First-principles data

ωB97M-V/SMD//B3LYP-D4 with no outer waters predicts that [Co(H3SiO4)2(H2O)4]⁺(aq) (octahedral, singlet, ligand bound by 2 O, protonated at O ×6; ligand, in any protonation state: silicate) has a lowest Co–O_ligand Wiberg bond index of 0.45, a highest Wiberg bond order from Co to the ligand's O of 0.48, a minimum cobalt–water Wiberg bond index of 0.28 and a greatest Co–O_w Wiberg index among the water ligands of 0.34.